Calculated properties

compound	system	method	result
intermediate in the aqueous cleavage of the Si-O bond of Si(CH3)3-OSiH3 (a cluster model of a low-k organosilicate) by HF2⁻	3 further explicit waters, etchant at 1 mol/L, associative path; at this point: adduct	ωB97M-V/SMD//B3LYP-D4	Si-O Wiberg bond order (bond to the leaving group) 0.43; IAO-derived charge of the silicon center 1.54 e; IAO partial charge of the leaving oxygen atom -0.97 e; Si-F Wiberg bond order (new bond) 0.32
intermediate in the aqueous cleavage of the Si-O bond of SiH2(OSiH3)-OSiH3 (a cluster model of hydrogen silsesquioxane) by water (helped by H3PO4)	3 further explicit waters, etchant at 1 mol/L, associative path; at this point: adduct	ωB97M-V/SMD//B3LYP-D4	Si-O Wiberg bond order (bond to the leaving group) 0.48; IAO-derived charge of the silicon center 1.33 e; IAO partial charge of the leaving oxygen atom -0.99 e
third transition state in the aqueous cleavage of the Si-O bond of SiF3-OPO(OH)2 (a cluster model of phosphosilicate glass) by F⁻	3 further explicit waters, etchant at 1 mol/L, associative path; at this point: Si-F forms and H transfer	ωB97M-V/SMD//B3LYP-D4	Si-O Wiberg bond order (bond to the leaving group) 0.52; IAO-derived charge of the silicon center 1.98 e; IAO partial charge of the leaving oxygen atom -0.98 e; Si-F Wiberg bond order (forming bond) 0.17
second intermediate in the aqueous cleavage of the Si-O bond of Si(OSiH3)F2-OSiH3 (a cluster model of SiO2) by F⁻ with NH4⁺	3 further explicit waters, etchant at 1 mol/L, its parts already together, associative path; at this point: adduct	ωB97M-V/SMD//B3LYP-D4	Si-O Wiberg bond order (bond to the leaving group) 0.54; IAO-derived charge of the silicon center 1.92 e; IAO partial charge of the leaving oxygen atom -1.01 e
first intermediate in the aqueous cleavage of the Si-O bond of Si(OSiH3)2(OCH3)-OSiH3 (a cluster model of SiO2) by water	3 further explicit waters, in pure water, associative path; at this point: adduct	ωB97M-V/SMD//B3LYP-D4	Si-O Wiberg bond order (bond to the leaving group) 0.70; IAO-derived charge of the silicon center 1.86 e; IAO partial charge of the leaving oxygen atom -1.01 e
first transition state for Si-O bond cleavage by HF with H₃O⁺ in the SiO₂ cluster model Si(OH)₂F-OSi(OH)₃ in water	3 further explicit waters, etchant at 1 mol/L, its parts already together, associative path; at this point: Si-F forms and H transfer	ωB97M-V/SMD//B3LYP-D4	Si-O Wiberg bond order (bond to the leaving group) 0.69; IAO-derived charge of the silicon center 1.98 e; IAO partial charge of the leaving oxygen atom -1.02 e; Si-F Wiberg bond order (forming bond) 0.20
the third transition state in the aqueous cleavage of the Si-O bond of SiF2-O in the ring SiF2O(SiH2O)2 (a cluster model of strained SiO2) by acid hydrolysis with H3O⁺	3 further explicit waters, etchant at 1 mol/L, associative path; at this point: Si-O breaks and H transfer	ωB97M-V/SMD//B3LYP-D4	Si-O Wiberg bond order (bond to the leaving group) 0.25; IAO-derived charge of the silicon center 2.02 e; IAO partial charge of the leaving oxygen atom -0.86 e
first intermediate species in the mechanism by which H₂PO₄⁻ splits the Si–O linkage of Si(OH)₂F–OSiH₃ (a molecular cluster model of SiO₂) in water	3 further explicit waters, etchant at 1 mol/L, associative path; at this point: adduct	ωB97M-V/SMD//B3LYP-D4	Si-O Wiberg bond order (bond to the leaving group) 0.67; IAO-derived charge of the silicon center 1.91 e; IAO partial charge of the leaving oxygen atom -1.03 e